CCSD(T)//ωB97X-D3(BJ) gives the gas-phase reaction WF6 + SiH3OH → W(OSiH3)F5 + HF (second reactant: a molecular model of a lone silanol, in its smallest model; surface modeled: silica) (remark: not checked against measurements) a ΔHr(T = 298 K) of -22.8 kJ/mol.

PBE0-D3(BJ) gives the gas-phase reaction InMe2(NHEt) → InMe2(NH2) + C2H4 (remark: not checked against measurements) a 298 K reaction enthalpy of 77.9 kJ/mol and a ΔS(298 K, 1 bar) for the reaction of 157 J/(mol K).

PBE0-D3(BJ) predicts that the gas-phase reaction InH2(SiMe3) → InH + SiHMe3 (remark: not checked against measurements) has a 298 K reaction enthalpy of 20.9 kJ/mol and a ΔS(298 K, 1 bar) for the reaction of 108 J/(mol K).

ωB97M-V//PBE0-D3(BJ) predicts that the gas-phase reaction Al(NMe2)3 + H2S → Al(NMe2)2(SH) + HNMe2 (remark: not checked against measurements) has a 298 K reaction enthalpy of -25.7 kJ/mol, a Gibbs free energy change of the reaction at 298 K and 1 bar of -37 kJ/mol, a Gibbs free energy change of the reaction at 500 K and 1 bar of -45 kJ/mol and a Gibbs free energy change of the reaction at 700 K and 1 bar of -53 kJ/mol.

PBE0-D3(BJ)//ωB97X-D3(BJ) predicts that the addition MoOF4(g) + BCl3(g) → Mo(BCl2O)ClF4(g) (remark: not checked against measurements) has a ΔHr(T = 298 K) of 4.0 kJ/mol.

ωB97M-V//PBE0-D3(BJ) gives the gas-phase reaction Rh(cod)Cp → Rh(cod) + Cp (cod: 1,5-cyclooctadiene) (remark: not checked against measurements; unsure, as CCSD(T) disagrees) a ΔHr(T = 298 K) of 388.5 kJ/mol.

PBE0-D3(BJ) predicts that the gas-phase reaction WHCl3 → WCl2 + HCl (remark: not checked against measurements; a ground state's spin is unsure) has a 298 K reaction enthalpy of 271.5 kJ/mol and a ΔS(298 K, 1 bar) for the reaction of 145 J/(mol K).

ωB97M(2)//PBE0-D3(BJ) gives the gas-phase reaction InEt3 + HF → InEt2F + C2H6 (remark: not checked against measurements) a 298 K reaction enthalpy of -126.6 kJ/mol.